Calculated properties

RaSe5Sn2 (P2_1/c) was studied in r2SCAN+rVV10, where its formation energy from the elements equals -0.85 eV/atom.

V3Ru8Al3Sn2 (Pm-3m) was studied in r2SCAN+rVV10, where its formation energy from the elements equals -0.53 eV/atom.

Within r2SCAN+rVV10, AsRb2SbZn2 (Pmmn) is found to have a formation energy from the elements of -0.52 eV/atom.

Within DFT-r2SCAN, Al3NbTi2 (Cmmm) is found to have a formation energy from the elements of -0.43 eV/atom.